First-principles data

Crystal & Space group & Case & Theory & Remark & Result \\
\hline
CH3C(CH3)O adsorbate on Pt(111) & - & - & rev-vdW-DF2 & - & zero-point energy change on adsorption (ΔZPE) 0.03 eV; q_ads (Bader) 0.11 e; work function shift on adsorption at 1 adsorbate per 1.29 nm² -1.30 eV; highest adsorbate normal-mode frequency (harmonic approximation) 3069 cm⁻¹ \\
amorphous organosilicate dielectric (SiCOH) averaging 0.33 methyl groups per silicon atom (simulated as Si30C10O55H30) & - & reaction Si-CH3 + H2S → Si-SH + CH4 of one molecule with one Si-CH3 bond, single site chosen for a low-energy product: bond length 1.84 Å, Si under attack with 3 O and 1 C neighbors, departing C with 3 H and 1 Si neighbors and angles to the bond of 110°, 111° and 112° & rev-vdW-DF2 on r2SCAN+rVV10 geometries & the same calculation in r2SCAN+rVV10 missed its lab check on reaction energies; the glass is a bond-switching model & ΔE_rxn (vs. free molecule + empty glass, by-product removed to the gas phase, negative = favourable) -0.64 eV \\
the aqueous cleavage of the Si-Ge bond of SiH(GeH3)(OH)-GeH3 (a cluster model of SiGe) by HF with H3O⁺ & - & 3 further explicit waters, etchant at 1 mol/L, its parts already together, associative path & PBE0-D3(BJ)/SMD//B3LYP-D4 & this method missed its lab check; ωB97M-V's barriers for Ge and SiGe are far above those from measured etch rates & Gibbs energy of activation at 25 °C taken as the largest increase from the reactants or any preceding minimum 97.8 kJ mol⁻¹; log10 of the Eyring rate constant per bond (s⁻¹) at 25 °C and 1 M preassociated etchant -4.3 \\
CH2CHNH2 on Al-terminated NiAl(100) & - & - & rev-vdW-DF2 & - & shortest C-Al distance (adsorbate C, surface Al) 2.04 Å; shortest N-Al distance (adsorbate N, surface Al) 2.03 Å; max. C-H bond length (adsorbate) 1.11 Å; carbon–carbon bond length in the adsorbate 1.54 Å; C-N bond length of the adsorbed species 1.53 Å; N-H bond length of the adsorbed species 1.03 Å \\
clean β-Ga2O3(010) surface & - & surface Ga atom (bonded to 5 O; 1.7 Å below the adsorbate-free surface's top heavy atom) beside reacted AlEt3 (split into C4H10Al (on Ga and O) and C2H5 (on Ga)), surface concentration Γ = 0.73 nm⁻² & HSE06 ΔSCF on r2SCAN+rVV10 geometries & its lab check passed, but had no case like this; the surface is metastable, as it has a lower form; its calibration, in a metal, may not carry over; other products may be lower & Ga 2p3/2 core-level binding energy (CLBE, from the surface's pre-adsorption vacuum level, aligned to one measured peak) 1123.66 eV \\
elementary step Co(CH3CH(CH3)NCHCNCH(CH3)CH3)(ads) → Co(ads) + CH3CH(CH3)NCHCNCH(CH3)CH3(ads) on the mixed Co/Si-terminated CoSi2(110) surface & - & - & harmonic transition-state theory on r2SCAN+rVV10//rev-vdW-DF2 & the same calculation in rev-vdW-DF2 missed its lab check on barriers; an earlier saddle may be higher & base-10 logarithm of the forward reaction rate constant in s⁻¹ at 200 °C 10.3; base-10 logarithm of the forward reaction rate constant in s⁻¹ at 300 °C 10.7; base-10 logarithm of the forward reaction rate constant in s⁻¹ at 400 °C 11.0; log10 of the reverse rate constant in s⁻¹ at 300 °C, per site at unit coverages 3.8 \\
NbAl3 & I4/mmm & D022 structure, in uniaxial strain normal to (100), lateral lattice held & r²SCAN & - & separation of the neighboring aluminum atoms pulled apart most under tensile loading to 0% strain 2.710 Å; separation of the neighboring aluminum atoms pulled apart most under tensile loading to 1.2% strain 2.726 Å; separation of the neighboring aluminum atoms pulled apart most under tensile loading to 3% strain 2.751 Å; separation of the neighboring aluminum atoms pulled apart most under tensile loading to 6% strain 2.792 Å; separation of the neighboring aluminum atoms pulled apart most under tensile loading to 9% strain 2.834 Å; separation of the neighboring aluminum atoms pulled apart most under tensile loading to 12% strain 2.877 Å \\
rutile SnO2 & P4_2/mnm & Ca_Sn defect, N↑ − N↓ equivalent to 3 μB at q = +1 and 2 μB at q = 0 & HISS & the spin is unsure; such barriers missed their lab check, and real ones can be far lower & Marcus activation energy for electron capture by the defect in charge state +1 0.58 eV; classical barrier to hole trapping by the defect in charge state 0, from configuration-coordinate curves 0.03 eV; Marcus barrier for valence-band hole capture by the 0 charge state 0.03 eV \\
4H-SiC & P6_3mc & complex of vanadium replacing silicon and interstitial fluorine, 4H polytype, charge +1, spin 1/2, on the quasi-cubic site of Si, about C1 symmetry, nucleus: Si with 4 C at 1.87 to 1.89 Å, 3.22 Å from the atom with the most spin & HSE06 & - & Voronoi spin population of the atom 0.002 electrons; local s-channel spin population (PAW-sphere projection) 0.001 electrons; integrated p spin density inside the atomic PAW sphere 0.001 electrons \\
m-ZrO2 & - & Mo_Zr defect & HSE06 & - & ZPL energy for hole capture by the 0 charge state 2.69 eV; reorganization energy for hole capture by the q = 0 defect 1.02 eV; ⟨ħω⟩ (h⁺ capture, initial q = 0) 73 meV; lower limit of the Huang-Rhys parameter for hole capture at q = 0 14.0; classical barrier for nonradiative hole capture in charge state 0 0.68 eV; vertical emission energy for radiative hole capture by the 0 state 1.66 eV \\
BaTiO3 in the perovskite structure with 1 Ta and 1 N substituting for Ti and O, respectively, per 8 f.u. & - & lowest-energy configuration in the search, zero-stress geometry, symmetry Cm & DD-PBE0 on r2SCAN+rVV10 geometries & not checked against measurements & computed Eg 3.17 eV \\
tungstenite (WS2) & P6_3/mmc & (C_S–V_W) defect complex, 2H polytype, at the measured lattice, charge 0, C1 symmetry, local vibrational mode: the 3rd highest of 6 & PBEsol & - & harmonic vibrational frequency 481 cm⁻¹ \\